DFT results

C6H8Cl2N2O2Zn (space group Pc)
functional: r2SCAN+rVV10
C 2p PDOS per atom integrated over occupied states: 2.6
C 2p-band center vs. VBM (occupied states): -5.08 eV
O 2p PDOS per atom integrated over occupied states: 4.8
O 2p-band center vs. VBM (occupied states): -3.45 eV
Cl 3p PDOS per atom integrated over occupied states: 5.7
Cl 3p-band center vs. VBM (occupied states): -0.92 eV

intermetallic CrRh5Ga4 (space group Pmmm)
functional: DFT (r2SCAN)
Ga 4p PDOS per atom integrated over occupied states: 2.1
normalized first moment of the occupied Ga 4p projected density of states about EF: -4.73 eV

YMg2P2 (yttrium magnesium phosphide) (space group P-3m1)
functional: DFT (r2SCAN)
Y 4d PDOS per atom integrated over occupied states: 2.3
P 3p PDOS per atom integrated over occupied states: 4.6
normalized first moment of the occupied P 3p projected density of states about EF: -4.17 eV

Ce2WMoN6 (cerium tungsten molybdenum nitride) (space group P21/c)
functional: DFT (r2SCAN)
Ce 5d PDOS per atom integrated over occupied states: 1.4
normalized first moment of the occupied Ce 5d projected density of states about EF: -4.37 eV
Ce 4f PDOS per atom integrated over occupied states: 1.0
normalized first moment of the occupied Ce 4f projected density of states about EF: -1.80 eV
W 5d PDOS per atom integrated over occupied states: 3.5
normalized first moment of the occupied W 5d projected density of states about EF: -4.99 eV

Cs2 N2 Te7 Y6 (space group C2/m)
functional: r2SCAN+rVV10
Te 5s PDOS per atom integrated over occupied states: 1.7
Te 5s-band center vs. VBM (occupied states): -10.49 eV
Te 5p PDOS per atom integrated over occupied states: 4.8
Te 5p-band center vs. VBM (occupied states): -1.97 eV

B1 Ba2 Cl1 N2 (space group I4132)
functional: DFT (r2SCAN)
Cl 3p PDOS per atom integrated over occupied states: 5.8
Cl 3p-band center vs. VBM (occupied states): -2.99 eV

CaNiIn4 (space group Cmcm)
functional: DFT (r2SCAN)
Ni 3d PDOS per atom integrated over occupied states: 9.0
normalized first moment of the occupied Ni 3d projected density of states about EF: -1.72 eV
In 5s PDOS per atom integrated over occupied states: 1.2
normalized first moment of the occupied In 5s projected density of states about EF: -5.52 eV
In 5p PDOS per atom integrated over occupied states: 2.2
normalized first moment of the occupied In 5p projected density of states about EF: -3.07 eV

Ti2Mo4In3C3 (space group C2/c)
functional: DFT (r2SCAN)
In 5p PDOS per atom integrated over occupied states: 2.2
normalized first moment of the occupied In 5p projected density of states about EF: -3.53 eV
C 2p PDOS per atom integrated over occupied states: 3.2
normalized first moment of the occupied C 2p projected density of states about EF: -5.05 eV

CaCoSi2 (calcium cobalt silicide) (space group P21/m)
functional: DFT (r2SCAN)
Co 3d PDOS per atom integrated over occupied states: 8.1
normalized first moment of the occupied Co 3d projected density of states about EF: -2.08 eV
Si 3p PDOS per atom integrated over occupied states: 3.2
normalized first moment of the occupied Si 3p projected density of states about EF: -3.51 eV

C6 Cs2 K1 N6 Rh1 (space group P21/c)
functional: DFT (r2SCAN)
C 2p PDOS per atom integrated over occupied states: 2.5
C 2p-band center vs. VBM (occupied states): -2.37 eV
N 2p PDOS per atom integrated over occupied states: 3.7
N 2p-band center vs. VBM (occupied states): -1.68 eV

Cu2InGaS4 (copper indium gallium sulfide) (space group I-42m)
functional: DFT (r2SCAN)
Cu 3d PDOS per atom integrated over occupied states: 9.8
Cu 3d-band center vs. VBM (occupied states): -1.80 eV
In 5s PDOS per atom integrated over occupied states: 1.0
In 5s-band center vs. VBM (occupied states): -7.25 eV
In 5p PDOS per atom integrated over occupied states: 1.5
Ga 4s PDOS per atom integrated over occupied states: 1.0

gamma-brass Ag5Zn8
functional: DFT (r2SCAN)
Ag 4d PDOS per atom integrated over occupied states: 9.8
normalized first moment of the occupied Ag 4d projected density of states about EF: -5.43 eV
Zn 3d PDOS per atom integrated over occupied states: 10
normalized first moment of the occupied Zn 3d projected density of states about EF: -7.72 eV

Na4Cd3MoO8 (sodium cadmium molybdenum oxide) (space group R-3m)
functional: DFT (r2SCAN)
Cd 4d PDOS per atom integrated over occupied states: 9.9
Cd 4d-band center vs. VBM (occupied states): -6.69 eV
Mo 4d PDOS per atom integrated over occupied states: 3.4
Mo 4d-band center vs. VBM (occupied states): -4.46 eV
O 2p PDOS per atom integrated over occupied states: 5.1
O 2p-band center vs. VBM (occupied states): -2.21 eV

CuZn2GaSe4 (copper zinc gallium selenide) (space group R3m)
functional: DFT (r2SCAN)
Ga 4p PDOS per atom integrated over occupied states: 1.6
Se 4p PDOS per atom integrated over occupied states: 4.8
normalized first moment of the occupied Se 4p projected density of states about EF: -4.41 eV

Sr2BeUS5 (strontium beryllium uranium sulfide) (space group Cmc21)
functional: DFT (r2SCAN)
U 6d PDOS per atom integrated over occupied states: 2.4
U 5f PDOS per atom integrated over occupied states: 2.9
U 5f-band center vs. VBM (occupied states): -1.25 eV
S 3p PDOS per atom integrated over occupied states: 4.8
S 3p-band center vs. VBM (occupied states): -3.21 eV

YbCoGe2 (ytterbium cobalt germanide) (space group Cmcm)
functional: DFT (r2SCAN)
Ge 4s PDOS per atom integrated over occupied states: 1.3
normalized first moment of the occupied Ge 4s projected density of states about EF: -9.01 eV
Ge 4p PDOS per atom integrated over occupied states: 2.8
normalized first moment of the occupied Ge 4p projected density of states about EF: -3.34 eV

intermetallic Ni5RuZn4 (space group P4/mmm)
functional: DFT (r2SCAN)
Ni 3d PDOS per atom integrated over occupied states: 9.0
normalized first moment of the occupied Ni 3d projected density of states about EF: -1.82 eV
Ru 4d PDOS per atom integrated over occupied states: 7.3
normalized first moment of the occupied Ru 4d projected density of states about EF: -3.26 eV
Zn 3d PDOS per atom integrated over occupied states: 10
normalized first moment of the occupied Zn 3d projected density of states about EF: -7.47 eV

As1 Se7 Sn4 (space group Cm)
functional: r2SCAN+rVV10
Se 4p PDOS per atom integrated over occupied states: 4.4
normalized first moment of the occupied Se 4p projected density of states about EF: -3.16 eV

intermetallic PdPtIn2 (space group P4/mmm)
functional: DFT (r2SCAN)
Pd 4d PDOS per atom integrated over occupied states: 9.4
normalized first moment of the occupied Pd 4d projected density of states about EF: -3.35 eV
Pt 5d PDOS per atom integrated over occupied states: 9.1
normalized first moment of the occupied Pt 5d projected density of states about EF: -3.46 eV
In 5s PDOS per atom integrated over occupied states: 1.0
normalized first moment of the occupied In 5s projected density of states about EF: -7.04 eV

C3H4N2OS (space group P21/c)
functional: r2SCAN+rVV10
C 2p PDOS per atom integrated over occupied states: 2.3
C 2p-band center vs. VBM (occupied states): -5.54 eV
H 1s PDOS per atom integrated over occupied states: 0.5
H 1s-band center vs. VBM (occupied states): -6.33 eV
O 2p PDOS per atom integrated over occupied states: 4.6
O 2p-band center vs. VBM (occupied states): -3.09 eV

intermetallic Pd9Cu2Bi (space group P4/mmm)
functional: DFT (r2SCAN)
Bi 6p PDOS per atom integrated over occupied states: 2.9
normalized first moment of the occupied Bi 6p projected density of states about EF: -4.66 eV

Ti2VAg (space group P4/mmm)
functional: DFT (r2SCAN)
Ti 3d PDOS per atom integrated over occupied states: 2.9
normalized first moment of the occupied Ti 3d projected density of states about EF: -1.35 eV
V 3d PDOS per atom integrated over occupied states: 4.0
normalized first moment of the occupied V 3d projected density of states about EF: -1.33 eV
Ag 4d PDOS per atom integrated over occupied states: 9.7
normalized first moment of the occupied Ag 4d projected density of states about EF: -5.42 eV

Ga1 O3 P1 Se1 (space group P1)
functional: DFT (r2SCAN)
Ga 4s PDOS per atom integrated over occupied states: 0.7
Ga 4s-band center vs. VBM (occupied states): -7.39 eV
Ga 4p PDOS per atom integrated over occupied states: 0.9
Ga 4p-band center vs. VBM (occupied states): -4.86 eV
P 3p PDOS per atom integrated over occupied states: 1.2
P 3p-band center vs. VBM (occupied states): -5.88 eV

S28 Si4 Sn1 Y12 (space group P1)
functional: DFT (r2SCAN)
Y 4d PDOS per atom integrated over occupied states: 1.7
Sn 5s PDOS per atom integrated over occupied states: 1.1
Sn 5s-band center vs. VBM (occupied states): -8.54 eV
Sn 5p PDOS per atom integrated over occupied states: 2.0
Si 3p PDOS per atom integrated over occupied states: 2.2
S 3p PDOS per atom integrated over occupied states: 4.7